{"formula": "Rb2TeBr5Cl", "sg": "I4", "xc": "SevenNet-l3i5 (machine-learned potential)", "formation energy [eV/atom]": -1.2}
{"formula": "In4Al2NSb5", "sg": "Pm", "xc": "DFT (r2SCAN)", "formation energy [eV/atom]": -0.1}
{"formula": "MgZrZn", "sg": "P4/nmm", "xc": "BLYP", "formation energy [eV/atom]": -0.2}
{"formula": "K4CdBi2", "sg": "R-3m", "xc": "DFT (LDA)", "formation energy [eV/atom]": -0.4}
{"formula": "Zr2CTe", "sg": "P63/mmc", "xc": "DFT-PBEsol", "formation energy [eV/atom]": -1.0}
{"formula": "ZrCu₂Sn", "sg": "Fm3̄m, #225", "xc": "hybrid DFT (HSE06)", "formation energy [eV/atom]": -0.2}
{"formula": "InAg₆Al", "sg": "P6̄m2, #187", "xc": "DFT-PBEsol", "formation energy [eV/atom]": -0.1}
{"formula": "CuInSn", "sg": "F4̄3m, #216", "xc": "hybrid DFT (HSE06)", "remark": "doubtful: it includes the strain energy of another functional's geometry", "formation energy [eV/atom]": 0.0}
{"formula": "Cs4Cu3AgPo4", "sg": "I-42m", "xc": "DFT-PBEsol", "formation energy [eV/atom]": -0.4}
{"formula": "Sr₂HfZrO₆", "sg": "I4/m, #87", "xc": "DFT-PBEsol", "formation energy [eV/atom]": -3.4}
{"formula": "MgZn₄O₅", "sg": "R3̄m, #166", "xc": "DFT (LDA)", "formation energy [eV/atom]": -2.0}
{"formula": "K2Ca2SbBi", "sg": "P4mm", "xc": "DFT-PBEsol", "formation energy [eV/atom]": -0.8}
{"formula": "CuIn₃P₂Se₂", "sg": "P4̄m2, #115", "xc": "PET-OMAD-S (machine-learned potential)", "formation energy [eV/atom]": -0.3}
{"formula": "LiSrSb", "sg": "P6₃/mmc, #194", "xc": "DFT (LDA)", "formation energy [eV/atom]": -1.0}
{"formula": "HfWGa", "sg": "Imma", "xc": "PET-MAD-S 1.6 (machine-learned potential)", "formation energy [eV/atom]": -0.2}
{"formula": "HfRuTe", "sg": "F4̄3m, #216", "xc": "DFT-PBEsol", "formation energy [eV/atom]": -0.6}